[Cu(C₅H₇O₂)₂]⁻(aq) (distorted trigonal planar, singlet, ligand bound by 1 C and 2 carbonyl O; ligand, in any protonation state: acetylacetonate) was studied in ωB97M-V/SMD//B3LYP-D4 with no outer waters, where its Wiberg bond order from Cu to the ligand's carbonyl O equals 0.15 and its Wiberg bond order from Cu to the ligand's C equals 0.14.